| compound | symmetry | theory | remark | magnetic moment per atom [μ_B/atom] |
|---|---|---|---|---|
| LaRuGe | P4/nmm | PBEsol | - | 0.00 |
| rock-salt LiCl | Fm-3m | r2SCAN | - | 0.00 |
| KVTeO6 | P3 | r2SCAN | - | 0.00 |
| RbNaZnO2 | C2/c | r2SCAN | - | 0.00 |
| Th4C3N | Pm-3m | r2SCAN | - | 0.00 |
| Lu3Zr4Pd8 | I4mm | r2SCAN | - | 0.00 |
| AgScSn2S6 | R3 | r2SCAN | - | 0.00 |
| LaLuAl2O6 | R3 | r2SCAN | - | 0.00 |
| InOF | R-3m | r2SCAN+rVV10 | - | 0.00 |
| Na3WO4Br | P63mc | r2SCAN | - | 0.00 |
| ScNiP | Pnma | r2SCAN | - | 0.00 |
| K2PtF6 | Pnma | r2SCAN+rVV10 | - | 0.00 |
| MnOCl | P21/m | r2SCAN+rVV10 | - | 0.00 |
| HAsO2 | Cmm2 | r2SCAN | - | 0.00 |
| Ruddlesden-Popper Sr2TiO4 | I4/mmm | r2SCAN | - | 0.00 |
| LaIr2B2C | I4/mmm | r2SCAN | - | 0.00 |
| CaTh2N3 | P-3m1 | PBE | - | 0.00 |
| Al2RhV3O12 | C2/m | r2SCAN | - | 0.00 |
| CaLu2O4 | Fd-3m | PBEsol | - | 0.00 |
| LaNiSi | P4/nmm | r2SCAN+rVV10 | - | 0.00 |
| Sr2Ru2Al | Cmce | r2SCAN | - | 0.00 |
| TaReO6 | P21 | r2SCAN+rVV10 | - | 0.00 |
| HfPd2Au | I4/mmm | r2SCAN | - | 0.00 |
| Sr2ZnF6 | Ccce | r2SCAN | - | 0.00 |
| ScTaN2 | P63/mmc | r2SCAN | - | 0.00 |
| ErOsSi | P4/nmm | r2SCAN | 4f moments left out | 0.00 |
| Pr2Co2Si2I | C2/c | r2SCAN | 4f moments left out; the magnetic order is undecided | 0.00 |
| L21 LaAu2In | - | PBE | - | 0.00 |
| Re3B | C2/m | PBEsol | - | 0.00 |
| Ho2Ni2Bi3Sb | P4mm | r2SCAN | 4f moments left out | 0.00 |
| B2PN | P3m1 | r2SCAN | - | 0.00 |
| MgIn | P4/mmm | r2SCAN | - | 0.00 |